compound & symmetry & case & functional & result \\
\hline
PtAgRu4 & P4/mmm & - & DFT (PBE) & mass density 10.65 g/cm^3; average nearest-neighbour interatomic distance 2.556 angstrom; unit cell dimension a 4.329 angstrom; cell parameter along the c axis 5.884 angstrom; mean Ru-site bond distance (CN = 10) 2.861 angstrom \\
HfTi2VO8 & Pm & +2.4% [100] uniaxial strain, lateral dimensions fixed & DFT-LDA & max. atomic spin moment ms 0.940 μB \\